Computed values

Crystal	Symmetry	System	Method	Remark	Result
originally bare monoclinic HfO₂(1̄11) on which O has been replaced by 2 F at 5.3 per nm²	-	recoil ejection of HfF from the surface, outward normal recoil of the entire HfF group, E = 20.54 eV (3 Hf-O + 4 Hf-F bonds to the substrate, Hf depth 1.86 Å from the topmost atom), 1.31 nm² lateral cell, 0 K, 1 trajectory, ejected fragment = kicked atoms + ligands carried along − any that split off	r2SCAN molecular dynamics	may be off, as the trajectory didn't conserve energy well	normal kinetic energy of the departing fragment at 113.55 fs 3.54 eV; normal kinetic energy of the departing fragment at 142.77 fs 2.99 eV; normal kinetic energy of the departing fragment at 171.8 fs 3.55 eV; normal kinetic energy of the departing fragment at 198.38 fs 2.30 eV; normal kinetic energy of the departing fragment at 234.59 fs 2.22 eV
ZrB2	P6/mmm	Sb migration by the interstitial mechanism	optB86b-vdW on r2SCAN geometries	not checked against measurements; may not be converged with the cell's size	solution energy at the highest saddle point, relative to bulk Sb 15.79 eV
3C-SiC	F-43m	Fe on Si's site, 3C polytype, charge +1, spin 1/2, about D2d symmetry, nucleus: Si with 4 C at 1.88 to 1.89 Å, 4.36 Å from the atom with the most spin, mean of 2 alike	PBEsol on HSE06 geometries	the ground state is unsure; may be spin-contaminated; not a gapped ground state in this method	∫(ρ↑ − ρ↓) dV over the atom's Voronoi cell 0.000 electrons
thermal ALD of Ni2Al3 on Al-terminated Ni2Al3(10-11) from NiCl2, then Al(CH3CH(CH2)CH3)3	-	doses: 10 Pa for 2 s then 100 Pa for 10 s, with 5 s purges	a mean-field microkinetic model on optB88-vdW//rev-vdW-DF2 (worse than guessing on published processes)	this model missed its lab check; growth may be false or begin too cold, as the functionals may put it too far downhill; growth from the precursor alone may be false; the cycles deposit an excess of the co-reactant's metal, off the film's composition, with solid Al4C3 favoured; the amount may depend on the film's assumed reach; the co-reactant alone keeps depositing its own metal	net growth per cycle (GPC) of Al at 200 °C 13000 atoms/nm²; net growth per cycle (GPC) of Ni at 200 °C 16 atoms/nm²; net growth per cycle (GPC) of Al at 300 °C 210000 atoms/nm²; net growth per cycle (GPC) of Ni at 300 °C 30 atoms/nm²
Al(N(CH3)2)2(Me-amd) adsorbed on Al/Cu-terminated η2-CuAl(001) (axes b < c < a)	-	Me-amd: N,N'-dimethylacetamidinate	optB88-vdW//rev-vdW-DF2	the same calculation in rev-vdW-DF2 missed its lab check on binding energies	harmonic-oscillator adsorption free energy at 10 Pa, 200 °C -1.28 eV; harmonic-oscillator adsorption free energy at 10 Pa, 300 °C -0.90 eV; harmonic-oscillator adsorption free energy at 10 Pa, 400 °C -0.52 eV
amorphous oxide with a metal composition of In:Ga:Zn = 1:3:6	-	O atom (bonded to 2 Ga and 1 Zn; 2.75 Å from the defect) at an O vacancy holding one H (charge -1; as H on metal; the missing O was bonded to 1 Ga and 3 Zn; nearest metals Zn at 1.5 Å, Ga at 1.7 Å, Zn at 2.0 Å, Zn at 2.3 Å and Ga at 3.4 Å)	HSE06 on r2SCAN geometries	such values missed their lab check; a learned potential made the glass; metals trap two of the electrons, and in HSE06 such forms are almost never as stable as charge +1	¹⁷O NMR quadrupolar coupling parameter C_Q 5.99 MHz
In on Al's site near the interface of amorphous Al2O3 on amorphous InGa3Zn2O8	-	0.1 Å into the amorphous InGa3Zn2O8 from interface 1, at a site bonded to 5 O	DFT-HSE06	one site in one model; shallow levels aren't counted	stable charge state q for any EF in the a-InGa₃Zn₂O₈ gap 0.00 e
amorphous InGaZnO4 with 6.9 OH per nm²	-	band of the rock of SiH2 bonded to N and O (one mode per cell) at the reacting site before the step O-SiH2(NEt2)* + H2O → O-SiH2(OH)* + HNEt2 (earlier: SiH2(NEt2)2 binds at O-H and loses NEt2 as HNEt2), 1.2 nm² cell	rev-vdW-DF2	not checked against measurements; one small patch, and a learned potential made the glass	IR intensity per cell with the field normal to the surface 11 km/mol
molybdenum	Im3̄m, #229	interstitial H paired with W substituting for Mo, 108-atom host supercell	DFT-r2SCAN	not checked against measurements	binding energy (most stable structure identified, positive for attraction and negative for repulsion) 0.003 eV
elemental silicon	-	Cᵢ-Ge_{Si} complex, total spin moment of 0 μB in the 0 charge state and 1 μB in the -1 charge state	DFT-r2SCAN	such values missed their lab check	E(q = 0, Req of q = -1) − E(q = 0, Req of q = 0) 0.15 eV; Huang–Rhys factor in charge state 0, starting from the geometry of charge state -1 7.5; effective vibrational energy ħΩ of the charge 0 state along the 0/-1 configuration coordinate 21 meV; E(q = -1, Req of q = 0) − E(q = -1, Req of q = -1) 0.06 eV; Huang–Rhys factor in charge state -1, starting from the geometry of charge state 0 3.0; effective vibrational energy ħΩ of the charge -1 state along the 0/-1 configuration coordinate 19 meV
amorphous In-Zn oxide (In:Zn = 1:5)	-	O atom (bonded to 1 In and 3 Zn at 1.98 to 2.13 Å) (the lower in coupling of 2 such), defect-free, quenched sample 6	HSE06 on r2SCAN geometries	such values missed their lab check; a learned potential made the glass; the sign means little, as η is near 1	¹⁷O NMR quadrupolar coupling parameter C_Q 1.14 MHz
AlN(101̄0) with every surface Al capped by one NH₂ and every surface N by one H	-	reaction N-AlMeCl* + NH2 → N-AlCl(NH2)* + Me (ligand's substitution by a radical; following N-H* + AlMe2Cl → N-AlMeCl* + CH4; the grafted Al is bonded to one N and one NH2 of the surface), calculated in a cell of 0.93 square nanometers	transition-state theory on RPBE//r2SCAN+rVV10	not checked against measurements	common logarithm of the reaction rate in s⁻¹ per open site under 1 Torr of reactant gas at 100 °C -12.6; common logarithm of the reaction rate in s⁻¹ per open site under 1 Torr of reactant gas at 200 °C -9.4; common logarithm of the reaction rate in s⁻¹ per open site under 1 Torr of reactant gas at 300 °C -7.2; common logarithm of the reaction rate in s⁻¹ per open site under 1 Torr of reactant gas at 400 °C -5.7
CH₃OH* dissociation to CH₃* + OH* on Ru(0001) with 1.9 chd/nm² preadsorbed	-	1.59 nm² cell, chd: 1,3-cyclohexadiene	r2SCAN+rVV10//rev-vdW-DF2	the same calculation in rev-vdW-DF2 missed its lab check on clean surfaces' barriers; a structure isn't fully relaxed; the clean surface's cell may differ in width	coverage-induced shift of the transition-state energy from its clean-surface value, both relative to the gas phase -0.20 eV
wurtzite ZnO	P63mc	Mo on Zn's site, net spin 0 μB at charge +4 and 1 μB at charge +3	DD-r2SCAN	an unsure charge correction; such values missed their lab check	Eem^vert (e⁻ capture, initial q = +4) 1.44 eV; E_opt (vertical), hole photoionization to the valence band from charge +4 1.91 eV
amorphous SiO2 with 4.1 OH per nm²	-	Sb atom (in C2H6NSb; bonded to N, and to 2 O of the surface) of the adsorbed product of the step O-H* + O-Sb(NMe2)2* → (O)2Sb(NMe2)* + HNMe2 (earlier: Sb(NMe2)3 binds at O-H and loses NMe2 as HNMe2), coverage 0.69 per nm²	r2SCAN ΔSCF on r2SCAN+rVV10 geometries	not checked against measurements; one small patch, and a learned potential made the glass; the surface is metastable, as it has a lower form; the product may have lower forms	initial-state part of the Sb 3d5/2 shift (relative to Sb bonded to 3 N in gaseous Sb(NMe2)3) 1.55 eV
GeS₂ (amorphous)	-	reaction Ge-S + NH3 → Ge-NH2 + H-S of one molecule with one Ge-S bond, at the top of the reaction barrier for one typical 2.21 Å bond, first shell of attacked Ge: 4 S, of departing S: 2 Ge, starting angle at S 99°	r2SCAN+rVV10	a learned potential made the glass	q_Bader(attacked Ge) 1.55 e; Bader charge q(S) of the leaving atom -0.56 e; partial charge (Bader) on the molecule's N -1.29 e; transferred-H Bader charge 0.28 e